Simulation summary

According to PBEsol ΔSCF on r2SCAN+rVV10 geometries, a surface Zr atom (bonded to 6 O and H; 0.9 Å below the adsorbate-free surface's top heavy atom) beside intact adsorbed SiH3(NiPr2) on clean m-ZrO<sub>2</sub>(-111) (adsorbed at an areal density of 0.75/nm²) (remark: its lab check passed, but had no case like this; its calibration, in a metal, may not carry over; less sure for a transition metal in a compound) has a Zr 3d5/2 binding energy (referenced to the vacuum level of the adsorbate-free surface, calibrated to one measured line) of 186.02 eV. At the r2SCAN ΔSCF on r2SCAN+rVV10 geometries level, a Zr atom (in C6H18N3O3Zr; bonded to 3 N, and to 2 O of the surface) of the adsorbed product of the step O-Zr(NMe2)3* + O3 → O-Zr(NMe2)2(NMeCH2-OOOH)* (earlier: Zr(NMe2)4 binds at O-H and loses NMe2 as HNMe2) on α-cristobalite SiO2(101) with 4.9 single silanols per nm² (coverage 0.61 per nm²) (remark: its lab check passed, but had no case like this; its calibration, in a metal, may not carry over; the product may have lower forms; less sure for a transition metal in a compound) shows a Zr 3d5/2 binding energy (referenced to the vacuum level of the adsorbate-free surface, calibrated to one measured line) of 186.45 eV.